Calculated properties

We ran r²SCAN on ordered GaP0.4Sb0.6(11-20) surface (R3m) (4.1 Å thick layer) and found that its average nearest-neighbour interatomic distance is 2.420 Å, its slab thickness between the outermost nuclei is 2.971 Å and its shortest interatomic distance d_min is 2.288 Å.
When MgHg2SSe2 (Cmc21) is calculated with GGA-PBEsol, the vt (polycrystal) is 1.510 km/s and the Debye temperature derived from elastic moduli is 169.8 K.